Simulation summary

Calculations on SiH3SiH2SiH2 adsorbed on Si-terminated NbSi2(10-12) precovered with 7.8 CH3 per nm² (1.53 nm² cell) with optB88-vdW//rev-vdW-DF2 (remark: the same calculation in rev-vdW-DF2 missed its lab check on clean surfaces; the surface itself rearranges; an adsorbed state may be short-lived; may include a further rebuilding of the surface) yield a reaction energy of formation from gaseous SiH4 and gaseous H2 of -0.01 eV and a change in adsorbate binding energy from the clean surface (positive = weakened, negative = strengthened) of 1.40 eV.
Calculations on interstitial O in amorphous InGaZnO4 of low density (5.53 g/cm³) (at a site where it rests at charge 0 as a peroxide ion, with O bonded to Zn at 2.06 Å, Ga at 2.28 Å, In at 2.38 Å, and O bonded to Zn at 2.01 Å, In at 2.19 Å, Fermi level at the conduction band minimum, against ½O2) with DFT-r2SCAN (remark: a learned potential made the glass; not checked against measurements, and a related check on crystals missed; a single hole may be bound too weakly; one site in one model) yield a defect formation energy E^f[X^q] for q = -1 of -0.10 eV.
Calculations on a near-interface O vacancy in a-Al2O3/β-Ga2O3(-201) (3.7 Å into the amorphous Al2O3 from interface 1, at a site bonded to 3 Al, Fermi level at the VBM of β-Ga2O3, against O2 molecules) with HISS (remark: one site in one model; not checked against measurements) yield an E^f (q = +1) of 2.26 eV and an E^f (q = 0) of 7.20 eV.
Calculations on cyclo-C(CCH3)CHCHCHCH_ads at the Co/Si-terminated CoSi2(110) surface with RPBE//rev-vdW-DF2 (remark: the same calculation in rev-vdW-DF2 missed its lab check; the surface itself rearranges) yield a reaction energy of formation from gaseous CH4 and gaseous H2 of 8.74 eV.